| Formula | Space group | Method | Result |
|---|---|---|---|
| Sc6MgZr | P4/mmm | DFT-r2SCAN | mean Bader basin volume (Sc) 20.2 Å³; mean Bader basin volume (Mg) 28.7 Å³; mean Bader basin volume (Zr) 45.9 Å³ |
| RaHCl3 | P21/c | r2SCAN+rVV10 | mean Bader basin volume (Ra) 30.2 Å³; mean Bader basin volume (H) 3.0 Å³; mean Bader basin volume (Cl) 33.8 Å³ |